Calculated properties

| compound | symmetry | case | method | remark | result |
|---|---|---|---|---|---|
| TS3 for Ga–P cleavage by H3PO4 in the GaP cluster model Ga(OH)2(H2O)-PH2 in aqueous solution | - | 2 further explicit waters, etchant at 1 mol/L, a path on which the metal first binds the new group; at this point: Ga-P breaks | ωB97M-V/SMD//B3LYP-D4 | - | WBI of the Ga–P bond to the leaving group 0.23; IAO charge on the central Ga atom 1.31 e; IAO partial charge of the leaving phosphorus atom 0.12 e |
| interstitial O in the SiO2/Si(110) interface region | - | 0.5 Å into the Si from interface 2, bonded to 2 Si at charge 0, Fermi level at the VBM of Si, against O2 molecules | HISS | one site in one model; not checked against measurements | formation energy, charge state 0 -3.46 eV |
| HfZrO4 | Pc | Y_Zr-V_O pair, polar orthorhombic phase, Hf and Zr in alternate (001) planes, charge +2, spin 1/2, on the O site with 1 Hf and 2 Zr at a mean 2.11 Å, about C1 symmetry, nucleus: O with 1 Zr at 2.13 Å, 2 Hf at 2.18 Å and 1 Y at 2.79 Å, 2.62 Å from the atom with the most spin | HSE | - | ¹⁷O hyperfine coupling (A_xx + A_yy + A_zz)/3 -8.28 MHz; ¹⁷O anisotropic hfi parameter (A∥ − a)/2 -5.82 MHz; nuclear quadrupole coupling constant of ¹⁷O -1.52 MHz; electric field gradient asymmetry parameter 0.79; Voronoi atomic spin population ρ 0.032 electrons; s-projected spin magnetization within the atom's PAW sphere 0.001 electrons |
| a-SiOCN containing 11 at.% H (Si40O40N18C10H14 cell) | - | reaction Si-C + CH3OH → Si-OCH3 + H-C of one molecule with one Si-C bond, initial state with the molecule beside one typical 1.84 Å bond, which joins the target Si (neighbors: 1 O, 3 C) to the leaving C (neighbors: 2 H, 2 Si, angles to this bond 105°, 109° and 114°) | r2SCAN+rVV10 | the glass is a bond-switching model | Si···C separation of the attacked centre and the leaving atom 1.84 angstrom; r(Si_attacked–O_molecule) 5.43 angstrom; distance between the O of the molecule and the transferred H 0.97 angstrom; internuclear distance r from the migrating H to the leaving-group C 5.96 angstrom |
| surface reaction MoF5_ads → MoF4_ads + F_ads on Mo(110) with 10.7 × 10¹⁴ cm⁻² of preadsorbed CO | - | 1.12 nm² surface supercell | rev-vdW-DF2 | this method missed its lab check on clean surfaces' barriers; it binds differently on the clean surface | ΔΔE_TS (covered − clean, each vs. gas phase) 2.82 eV |
| aqueous cleavage of the Si-O bond of Si(CH=CH2)(CH3)2-OSiH3 (a cluster model of a silylated oxide or low-k film) by HF | - | plus 3 explicit H2O, etchant conc. 1 M, proceeding associatively | PBE0-D3(BJ)/SMD//B3LYP-D4 | this method missed its lab check; in ωB97M-V/SMD it lies below a neighboring minimum, so is no barrier from that side | Gibbs free energy of TS2 (Si–O bond cleavage with 2 H transfers) relative to the separated reactants at 25 °C 98.2 kJ mol⁻¹ |
| C | Fd-3m | point defect Au_C, charge +1, spin 1, about C3v symmetry, nucleus: Au with 7 C at 1.90 to 2.52 Å, part of the defect and with the most spin | r2SCAN on HSE06 geometries | - | Voronoi atomic spin population ρ 0.367 electrons |
| amorphous In-Ga-Zn oxide (In:Ga:Zn = 3:1:1) | - | In atom (bonded to 6 O; 3.92 Å from the defect) at interstitial H (charge +1; as a hydroxyl; nearest metals Zn at 2.3 Å, In at 2.6 Å, In at 2.6 Å, In at 2.6 Å and In at 3.0 Å) | r²SCAN | not checked against measurements; a learned potential made the glass; the structure isn't a minimum in HSE06; includes a lasting rearrangement of the glass; without the cell's charged background, about 0.2 eV higher per unit of positive charge; with the core hole its sign may differ | In 1s XPS binding energy shift (initial-state approximation) referenced to the mean of all In sites in the defect-free film 0.47 eV; initial-state ΔBE(In 1s) vs. the same atom without the defect 0.15 eV |
| H-terminated Si(100)-(2×1) (one H per dimer atom) | - | band of the C-C stretch of CH bonded to two C (mixed with the bend of CH bonded to two C; the 2nd highest in wavenumber of 3 such; one mode per cell) at the reacting site after the step Si-H* + CoCp2 → Si-C5H5* + CoH(C5H5), 1.2 nm² supercell | r2SCAN+rVV10 | the product may have lower forms | ω_harm 1474 1/cm; harmonic freq. (deuterated, H → D) 1433 1/cm |
| zinc-blende InP | F-43m | Rh on In's site, net spin 0 μB at charge +2 and 1 μB at charge +1 | HISS | such values missed their lab check | Franck–Condon shift d_FC in charge state +2, from the geometry of charge state +1 0.21 eV; mean number of phonons emitted (Huang–Rhys factor) on relaxing in charge state +2 from the charge +1 geometry 13; accepting-mode phonon energy ħΩ for charge state +2, along the +2/+1 configuration coordinate 15 meV; Franck–Condon shift d_FC in charge state +1, from the geometry of charge state +2 0.23 eV; mean number of phonons emitted (Huang–Rhys factor) on relaxing in charge state +1 from the charge +2 geometry 13; accepting-mode phonon energy ħΩ for charge state +1, along the +2/+1 configuration coordinate 17 meV |
| gaseous AlMe2(OH) | - | name: hydroxodimethylaluminium | binary-encounter-Bethe (BEB) theory on G0W0 levels//ωB97X-D3(BJ) | not checked against measurements | electron-impact total ionization cross section (TICS) at 12 eV 0.255 Å²; electron-impact total ionization cross section (TICS) at 15 eV 1.44 Å²; electron-impact total ionization cross section (TICS) at 20 eV 4.16 Å²; electron-impact total ionization cross section (TICS) at 30 eV 7.92 Å²; electron-impact total ionization cross section (TICS) at 50 eV 10.9 Å²; electron-impact total ionization cross section (TICS) at 70 eV 11.5 Å² |
| substitutional C on the Si site near the SiO2/4H-SiC(11-20) interface | - | site with 1 C and 3 O neighbors in amorphous SiO2, 2.0 Å away from interface 2 | HSE | one site in one model; this method missed its lab check | C-13 Fermi contact hyperfine constant A_iso of the most spin-polarized atom, charge state +1 94.2 MHz |
| quartz (SiO2) | P3221 | C_O-Zr_Si pair, most stable configuration of each charge state | HSE | depends on the cell's size; energies and stresses disagree on it; not checked against measurements | charge-state +2 relaxation volume, Fermi level pinned to the valence band edge 3.5 Å³; relaxation volume for q = +2, E_F at the CBM 37.1 Å³ |
| anatase TiO2(101) fluorinated to 10.3 F per nm² | - | reaction TiI* + 3 F* → Ti vacancy + TiF3I(g) at a top Ti atom (originally bonded to 4 O and 2 F), surface unit cell of 1.16 nm² | r2SCAN+rVV10 | not checked against measurements | E_des of the etch product 3.71 eV |
| TaAl3 | I4/mmm | D0₂₂ structure, uniaxial strain normal to (110), lateral dimensions fixed | r²SCAN | - | relative change in volume ΔV/V_0 under 18% tensile strain 18.0 %; relative change in volume ΔV/V_0 under 21% tensile strain 21.0 %; relative change in volume ΔV/V_0 under 24% tensile strain 24.0 %; relative change in volume ΔV/V_0 under 27% tensile strain 27.0 % |
| clean rutile SnO2(110) surface | - | N atom (in C2H6N; bonded to 2 C, and to Sn of the surface) of reacted HfCp(NMe2)3 (split into C9H17HfN2 (on O) and C2H6N (on Sn)), adsorbate coverage of 0.78 per nm² | r2SCAN+rVV10 | other products may be lower | r(N-C) 1.46 angstrom; distance from adsorbate N to the bonded surface Sn atom 2.10 angstrom; height z (z = 0 at the top heavy atom of the adsorbate-free surface) 0.8 angstrom |
| pristine TiN (100) facet | - | C atom (in C4H12NSi; bonded to 3 H and C; one of 3 alike) of the adsorbed product of the step SiH2(NHtBu)2 → SiH2(NHtBu)* + NHtBu*, adsorbate coverage of 0.86 per nm² | r2SCAN on r2SCAN+rVV10 geometries | the program warned about the relaxation's electronic state; the product may have lower forms | ground-state partial charge on C from Bader analysis 0.05 e; initial-state ΔBE(C 1s) range across like atoms (max − min) 0.31 eV |
| Ir(111) surface with a (2×2) overlayer of O in fcc hollows at 0.25 ML coverage | - | band of the bend of CH bonded to two C, Ir and Pt (the 3rd highest in wavenumber of 4 such; one mode per cell) at the reacting site after the step Pt(MeCp)Me3 → C9H15Pt* + H* (Pt(MeCp)Me3 dissociates at a C-H bond of the ring's methyl), 1.0 nm² supercell | GGA-PBEsol | such values missed their lab check in r2SCAN+rVV10; the product may have lower forms | ω_harm 895 1/cm |
| TiSi | Pnma | point defect Li_Ti, chemical potentials bounded by the elemental phases or spontaneous vacancy formation, competing compounds not considered | PBEsol on r2SCAN geometries | not checked against measurements | heat of solution of bulk lithium at the Ti-rich limit 2.13 eV; heat of solution of bulk lithium at the Si-rich limit 0.43 eV |
| a 2-atom Fe cluster on Pt(111) | - | lowest flat-lying form | r2SCAN+rVV10 | includes a change of the slab's own moment | minimum intra-cluster Fe-Fe bond length 2.69 angstrom; d_min(Pt_surf) 2.39 angstrom; cluster charge by Bader (QTAIM) partitioning 1.37 e; m_s of the cluster (Hirshfeld, net) 7.2 Bohr magnetons; adhesion energy from a single-point free-cluster reference at the supported geometry (positive if bound) 7.75 eV |
| amorphous mixed oxide of indium, gallium and zinc in the atomic proportions 1:1:4 | - | O atom (bonded to 1 In and 3 Zn; 3.53 Å from the defect) at an O vacancy holding one H (charge -1; as H on metal; the missing O was bonded to 1 In and 2 Zn; nearest metals Zn at 1.6 Å, Zn at 1.8 Å, In at 1.8 Å, In at 2.8 Å and Zn at 2.8 Å) | r²SCAN | not checked against measurements; a learned potential made the glass; metals trap two of the electrons, and in HSE06 such forms are almost never as stable as charge +1; without the cell's charged background, about 0.2 eV higher per unit of positive charge; with the core hole its sign may differ | O 1s XPS binding energy shift (initial-state approximation) referenced to the mean of all O sites in the defect-free film -0.12 eV; initial-state ΔBE(O 1s) vs. the same atom without the defect -0.04 eV |
| gallium zinc oxide (amorphous, 5 Ga per 1 Zn) | - | O atom (bonded to 2 Ga and 1 Zn; 3.07 Å from the defect) at interstitial H (charge -1; as a hydroxyl; nearest metals Ga at 2.5 Å, Ga at 2.5 Å, Ga at 2.5 Å, Zn at 2.6 Å and Ga at 3.2 Å) | r²SCAN | such values missed their lab check; a learned potential made the glass; metals trap two of the electrons | ¹⁷O C_Q 5.53 MHz; quadrupolar asymmetry parameter η_Q 0.36 |
| indium gallium oxide (amorphous, 1 In per 5 Ga) | - | O atom (bonded to 3 Ga; 3.24 Å from the defect) at an O vacancy (charge 0; the missing O was bonded to 1 In and 2 Ga; nearest metals Ga at 1.5 Å, In at 1.8 Å, Ga at 2.3 Å, Ga at 3.2 Å and Ga at 3.4 Å) | HSE06 on r2SCAN geometries | such values missed their lab check; a learned potential made the glass | ¹⁷O C_Q 4.93 MHz |
| NbN | Fm-3m | pure shear stress on the (001) plane in the [100] direction | r²SCAN | in r2SCAN the structure is unstable, or nearly so, even before it's strained | Nb-N bond length (most elongated bond of this type) under a shear strain of 0% 2.206 angstrom; Nb-N bond length (most elongated bond of this type) under a shear strain of 1.4% 2.206 angstrom; Nb-N bond length (most elongated bond of this type) under a shear strain of 3.5% 2.207 angstrom; Nb-N bond length (most elongated bond of this type) under a shear strain of 7% 2.212 angstrom; Nb-N bond length (most elongated bond of this type) under a shear strain of 8.8% 2.216 angstrom; Nb-N bond length (most elongated bond of this type) under a shear strain of 10.5% 2.220 angstrom |